Calculated properties

Q: What does r²SCAN give for In3(BF4)2 [R-3m]?
A: The fraction of daylight transmitted by a 10-nm-thick film is 67 %, the bandwidth of hyperbolic dispersion is 0.56 eV and the average interband ε₂ between 800 and 2500 nm is 2.1.

Q: What does r²SCAN give for ZnSbF6 [R-3]?
A: The fraction of daylight transmitted by a 10-nm-thick film is 99 %, the bandwidth of hyperbolic dispersion is 0.13 eV and the average interband ε₂ between 800 and 2500 nm is 0.00.